Calculated properties

## electron-impact ion-pair formation from gas-phase SiF4(NH3) giving SiF3(NH3)⁺ and F⁻
r2SCAN-D4//ωB97X-D3(BJ) results
remark: not checked against measurements
thermochemical threshold energy at 0 K: 9.04 eV